Calculations on wurtzite AlN with Mg on 8.33% of the cation sites and Ti on 8.33% of the cation sites ((0001) film at -2% biaxial strain, one quasi-random Al40Mg4Ti4N48 cell) with r2SCAN+rVV10 (remark: this method missed its lab check) yield an electromechanical coupling kt² of 5.4 %.

Calculations on the aqueous cleavage of the B-F bond of [B(OH)F2-F]⁻ by water (helped by HF) (3 further explicit waters, etchant at 1 mol/L, dissociative path) with ωB97M-V/C-PCM//B3LYP-D4 (remark: this method missed its lab check) yield a Gibbs energy of the reactant complex relative to the separated reactants (25 °C) of 16.6 kJ/mol, a Gibbs energy of the first transition state relative to the separated reactants (B-F breaks and H transfer, 25 °C) of 76.6 kJ/mol, a Gibbs energy of the intermediate relative to the separated reactants (with the bond broken and nothing in its place, 25 °C) of 73.5 kJ/mol and a Gibbs energy of the product complex relative to the separated reactants (25 °C) of 32.1 kJ/mol.

Calculations on the H interstitial near the Al₂O₃/4H-SiC(0001) interface (4.8 Å into the 4H-SiC from interface 2, the C face, (000-1), of 4H-SiC against Al2O3, bonded to 1 C + 1 Si at charge +1, bonded to 3 Si at charge -1) with HSE06 (remark: one site in one model; a metastable level; this method missed its lab check) yield a vertical level above valence band of 4H-SiC (charge 0 to -1) of 1.94 eV, a relaxation energy after the vertical transition (charge 0 to -1) of 0.75 eV, a vertical level above valence band of 4H-SiC (charge -1 to 0) of 0.55 eV, a relaxation energy after the vertical transition (charge -1 to 0) of 0.64 eV and a mass-weighted displacement ΔQ between the charge states (0/-1) of 1.2 amu^½ Å.

Calculations on a wurtzite-type AlN(0001) layer contacted on both sides by grounded RuAl(110) electrodes (8 cation planes thick, CsCl-type RuAl strained to fit the film, abrupt single-domain model, planes counted from the interface that the polarization points away from) with r2SCAN+rVV10 (remark: not checked against measurements; the electrode is strained by up to 6.2%; an electrode reconstructed) yield an out-of-plane polar cation-anion offset in cation plane 7 of 0.59 Å and an out-of-plane polar cation-anion offset in cation plane 8 of 0.63 Å.

With transition-state theory on optB88-vdW//r2SCAN+rVV10, we obtain for the reaction EtSH → SEt* + H* (by S-H scission; EtSH = ethanethiol) on bare Ru(0001) surface (1.01 nm² cell, gas at 10 Pa) (remark: r2SCAN+rVV10 missed its lab check on sticking probabilities; with estimated vibrations) a Arrhenius activation energy of the reaction from the adsorbed state (250 °C) of 0.19 eV, a log10 of the rate constant of the reaction from the adsorbed state in s⁻¹ (250 °C) of 10.7, a log10 of the reverse rate constant in s⁻¹ (250 °C) of -1.8 and a log10 of the reaction probability per collision (250 °C) of 0.0.

With r2SCAN+rVV10, we obtain for one Ag atom on free-standing monolayer 1H-WSe2 with one Se vacancy in the upper face (remark: this method missed its lab check) a binding energy (at its deepest site, against the free atom, positive if bound) of 2.46 eV, an energy relative to the free atom (at the transition state for passing through) of 3.15 eV, an energy relative to bulk Ag (at its deepest site) of 0.70 eV, an energy relative to bulk Ag (at the transition state for passing through) of 6.31 eV, an energy relative to an adatom on the pristine sheet (at its deepest site) of -1.75 eV and an energy relative to an adatom on the pristine sheet (at the transition state for passing through) of 3.86 eV.

Calculations on Niᵢ in tetragonal TiTaN₂ (I4₁/amd) (an ordered alloy) with r²SCAN (remark: not checked against measurements) yield a solution energy (against bulk Ni) of 5.54 eV.

Calculations on Al(Me-amd)(CH3) adsorbed on Al-terminated θ-CuAl2(001) (Me-amd: N,N'-dimethylacetamidinate) with rev-vdW-DF2 yield a shortest bond from adsorbate Al to surface Al of 2.61 Å, a shortest bond from adsorbate N to surface Al of 1.97 Å, a shortest bond from adsorbate C to surface Al of 2.11 Å, a Al-C bond length within the adsorbate of 1.97 Å, a Al-N bond length within the adsorbate of 1.98 Å and a longest C-N bond length within the adsorbate of 1.54 Å.